Calculated properties

Formula, System, Method, ²⁷Al nuclear quadrupole coupling constant (NQCC) [MHz], Voronoi spin population of the atom [electrons]
theta-Al₂O₃, "aluminum-site vacancy, charge -1, spin 1, on the Al site with 4 O at a mean 1.77 Å, about C2h symmetry, nucleus: Al with 6 O at 1.89 to 1.96 Å, part of the defect, 3.61 Å from the atom with the most spin", PBEsol on HSE06 geometries, 6.21, -0.001